Simulation summary

With DFT-PBEsol, we obtain for a F_i center in zincblende GaAs (F-43m, No. 216) (q = -1) a radial distance R of the 4 nearest Ga atoms from F of 2.32 angstrom, a spring constant along the F–Ga axis for each of the 4 nearest Ga atoms of -0.7 eV/Å², a radial distance R of the 6 nearest As atoms from F of 2.91 angstrom and a spring constant along the F–As axis for each of the 6 nearest As atoms of 1.5 eV/Å². With r2SCAN+rVV10, we obtain for the ligand transfer O* + NbCl5 → O-NbCl4* + Cl*, which hands Cl to a top Hf atom (originally bonded to 5 O) on clean amorphous HfO2 surface (periodic surface cell, 1.19 nm² in area) (remark: not checked against measurements; no saddle was found; one patch of a glass that a learned potential made; the barrier from the intact adsorbed state is unknown) a barrier height measured from the initial state of the reaction path of 0.00 eV. With transition-state theory on optB88-vdW//r2SCAN+rVV10 (no better than guessing on published processes), we obtain for the initial uptake of MoOCl4 after the inhibitor pyridine (100 Pa; a layer with a one-molecule gap in each cell wherever it stays) on TiN(100) (bare) versus OH-terminated a-Al2O3 at 7.2 per nm² (precursor partial pressure 10 Pa) (remark: r2SCAN+rVV10 missed its lab check on sticking probabilities; first steps on ideal surfaces, not a film's selectivity; one patch of a glass that a learned potential made; the limits are for a further step that takes 1 s or no time; the slab has a lower form; this approach missed its lab check on selectivity; uptake on TiN(100) may be too high) a lower limit of log10 of the uptake rate on TiN(100) over that on Al2O3 at 550 °C of -4.2 and an upper limit of the common logarithm of the ratio of the uptake rate on the (100) surface of TiN to that on Al2O3 at 550 °C of 0.0. With DFT-r2SCAN, we obtain for an O atom (neighbours In at 2.10 Å (which has 5 O), In at 2.14 Å (6 O), In at 2.15 Å (6 O); 2.76 Å from the defect) at an O vacancy holding one H (charge +1; as H on metal; the missing O was bonded to 2 In and 1 Ga; nearest metals Ga at 1.9 Å, In at 2.0 Å, In at 2.4 Å, Ga at 3.3 Å and Zn at 3.4 Å) in amorphous InGaZnO4 quenched at 3 K/ps (remark: such values missed their lab check; a learned potential made the glass) a ¹⁷O NMR quadrupolar coupling parameter C_Q of 3.70 MHz and a η_Q of 0.50. With rev-vdW-DF2, we obtain for surface-bound MoO2(HCl)(NH)Cl on (001)-oriented, Mo/N-terminated beta-phase Mo2N (remark: this method missed its lab check; some starts fell apart, so it may be short-lived) a formation energy with Mo(s), HCl(g), NH3(g), H2O(g) and H2(g) as reference species of -4.94 eV. Calculations on wurtzite Al0.75Sc0.25N with Ga on 25% of the cation sites (stress-free, one quasi-random Al24Sc12Ga12N48 cell, single domain) with DFT (LDA) (remark: not checked against measurements) yield a C11 of 318 GPa, a C12 of 151 GPa, a C13 of 132 GPa, a C33 of 252 GPa and a C44 of 93 GPa. With PBEsol on HSE06 geometries, we obtain for Cu on Zr's site in monoclinic ZrO2 (P21/c) (charge 0, spin 1/2, about C1 symmetry, nucleus: Zr with 7 O at 2.05 to 2.28 Å, 2.11 Å from the atom with the most spin) a Voronoi spin population of the atom of -0.008 electrons. Calculations on a freestanding 0.73-nm-thick (11-20)-oriented thin film of WC (P-6m2, No. 187) (thickness of 5 atomic planes) with DFT-r2SCAN (remark: this method missed its lab check on elements' work functions; magnetic here, unlike the bulk, perhaps spuriously) yield a work function of 4.77 eV. Calculations on the reaction Ru(EtCp)2* → Ru(cyclo[C(CH2CH2)CHCHCHCH])(EtCp)* + H* on Ru(10-11) with optB88-vdW//rev-vdW-DF2 (remark: this method puts whole depositions too far uphill) yield a Δ_rE for separately adsorbed species of -2.35 eV. With DFT-HSE06, we obtain for a nearest-neighbor Fe_i–Al_Si pair in diamond cubic Si (Fd-3m, No. 227) (charge +1, spin 2, about Cs symmetry, nucleus: Si with 3 Si at 2.35 to 2.36 Å, 1 Al at 2.46 Å and 1 Fe at 2.80 Å, 2.8 Å from the atom with the most spin) (remark: the isotropic part lacks core polarization) a weakest principal silicon-29 hyperfine coupling of -8.40 MHz, a ²⁹Si hyperfine parameter A_2 (principal values ordered by magnitude) of -8.64 MHz and a largest-magnitude principal value of the ²⁹Si hyperfine tensor of -11.3 MHz. With CCSD(T)//ωB97X-D3(BJ), we obtain for the gas-phase dissociative ionization e⁻ + GeH2(OMe)2 → GeH2(OMe)⁺ + OCH3 + 2 e⁻ (remark: not checked against measurements) a thermochemical reaction threshold ΔE(0 K) of 11.25 eV. Calculations on an Y_Zr–V_O pair at the 180° domain wall lying in the (100) plane of the polar o-phase (Pca2₁) of ZrO2 (DW with no tetragonal-mode reversal or polar-layer shift, charge state +1, complex at (0, 0, 0) and (0.25, -0.25, 0.25) of the nonpolar parent, 3-coordinate O site, 51 Å² of DW per complex) with LDA on r2SCAN+rVV10 geometries (remark: not checked against measurements; the defect changes its form as the wall passes; a layer can be half reversed, so the wall's places are only nominal; the wall slides freely from some places; the fixed cell favours places midway through a step; the wall is held partway through a step, so it depends on the defects' spacing; uncorrected for its images' field, which can attract the wall) yield a defect binding energy at the domain wall, where positive values favor binding of 0.458 eV. With B2GP-PLYP-D3(BJ)//ωB97X-D3(BJ), we obtain for the gas-phase dissociative electron attachment e⁻ + SI2 → SI + I⁻ (remark: not checked against measurements) a thermochemical reaction threshold ΔE(0 K) of -1.36 eV. With DFT-r2SCAN, we obtain for an O atom (bonded to 1 In, 1 Ga and 1 Zn at 1.81 to 2.34 Å) in amorphous In-Ga-Zn oxide (In:Ga:Zn = 1:1:4) (defect-free, quenched sample 4) (remark: such values missed their lab check; a learned potential made the glass) a ¹⁷O NMR quadrupolar coupling parameter C_Q of 4.77 MHz and a η_Q of 0.75. Calculations on the gas-phase dissociative electron attachment e⁻ + Zr(NMe2) → Zr + NMe2⁻ with CCSD(T)//ωB97X-D3(BJ) (remark: not checked against measurements; a ground state's spin is unsure; an atom's spin-orbit lowering may be too small) yield a thermochemical reaction threshold ΔE(0 K) of 3.12 eV. Calculations on a surface W atom (bonded to 10 W, and to 2 C of the adsorbate; 0.1 Å above the adsorbate-free surface's top heavy atom) beside the adsorbed product of the step CoCp(CO)2 → Co(C5H5)(CO)* + CO* on bare W(110) slab (coverage 0.88 × 10¹⁴ cm⁻²) with r2SCAN+rVV10 (remark: the product may have lower forms) yield a shortest W–W bond of 2.71 angstrom, a W-W bond length (max) of 3.17 angstrom, a minimum substrate–adsorbate bond length d(W–C) of 2.09 angstrom and a maximum bond length r_max(W–C_ads) of 2.69 angstrom.